Computed values

crystal, space group, functional, cell volume per atom [A^3/atom]
In2 Mo1 O8 Te1, "Cmmm, No. 65", r2SCAN, 12.3